{"compound": "Pb5SnS6", "space_group": "No. 10", "system": "(110) surface plane, 7.2 Å thick film", "method": "HSE06", "theoretical smallest direct gap [eV]": 1.649}
{"compound": "ordered MoS1.5Te0.5", "space_group": "No. 12", "system": "sheet, 1 layer thick", "method": "HSE06+D3", "theoretical smallest direct gap [eV]": 2.052}
{"compound": "MgCu2Se2", "space_group": "No. 166", "system": "(11-20) surface plane, 11.7 Å thick film", "method": "HSE06", "theoretical smallest direct gap [eV]": 1.581}
{"compound": "CsLi2BiBr6", "space_group": "No. 148", "method": "HISS", "theoretical smallest direct gap [eV]": 4.572, "directional harmonic mean hole mass ⟨1/mh*⟩⁻¹ [m₀]": 2.725}
{"compound": "SnO2", "space_group": "No. 62", "system": "(001) surface plane, 11.3 Å thick film", "measured": "bulk SnO2 (P42/mnm): band gap = 3.5 eV (approximate)", "method": "HSE06", "theoretical smallest direct gap [eV]": 3.302}
{"compound": "Sn3O4", "space_group": "No. 55", "system": "(100) surface plane, 10.9 Å thick film", "method": "r²SCAN", "theoretical smallest direct gap [eV]": 1.196}
{"compound": "TiSiO4", "space_group": "No. 186", "method": "HSE06", "theoretical smallest direct gap [eV]": 5.935}
{"compound": "In2PSb", "space_group": "C2", "system": "(100) surface, 10.9 Å film", "method": "LDA", "theoretical smallest direct gap [eV]": 0.608}